Calculated properties

Q: What does a mean-field microkinetic model on rev-vdW-DF2 (worse than guessing on published processes) give for thermal ALD of TiSi2 on Si/Ti-terminated C54-TiSi2(131) (axes a < b < c) from Ti(N(CH3)2)4, then SiH4, then H2 (doses: 10 Pa for 2 s then 100 Pa for 10 s then 100 Pa for 10 s, with 5 s purges) (remark: this model missed its lab check; the model has no sink for the precursor's carbon, so any that stays limits growth; saturation is unsure, as dense layers rebuild the surface; no growth of TiSi2, with solid Si3N4 favoured; that may be false, as this functional puts deposition too far uphill)?
A: The net Si growth per cycle at 100 °C is 0.00 atoms/nm², the net Ti growth per cycle at 100 °C is 0.00 atoms/nm², the net Si growth per cycle at 200 °C is 0.011 atoms/nm² and the net Ti growth per cycle at 200 °C is 0.0057 atoms/nm².

Q: What does a mean-field microkinetic model on rev-vdW-DF2 (worse than guessing on published processes) give for thermally activated (plasma-free) ALD of Ti5Si3 on Ti5Si3(0001) exposing both Si and Ti, half-cycles in the order TiI4, SiH4 (doses: 10 Pa for 2 s then 100 Pa for 10 s, with 5 s purges) (remark: this model missed its lab check; no growth of Ti5Si3, with solid TiH2 favoured; that may be false, as this functional puts deposition too far uphill)?
A: The net Si growth per cycle at 100 °C is 0.00 atoms/nm² and the net Ti growth per cycle at 100 °C is 0.00 atoms/nm².

Q: What does a mean-field microkinetic model on RPBE//rev-vdW-DF2 (worse than guessing on published processes) give for thermal ALD of ZrSi2 on Si-terminated ZrSi2(021) (axes c < a < b) from ZrCpCl3, then SiHCl3, then H2 (doses: 10 Pa for 2 s then 100 Pa for 10 s then 100 Pa for 10 s, with 5 s purges) (remark: this model missed its lab check; the model has no sink for the precursor's carbon, so any that stays limits growth; some by-products' volatility is assumed; saturation is unsure, as dense layers rebuild the surface; no growth of ZrSi2; that may be false, as this functional puts deposition too far uphill)?
A: The net Si growth per cycle at 400 °C is 0.00 atoms/nm² and the net Zr growth per cycle at 400 °C is 0.00 atoms/nm².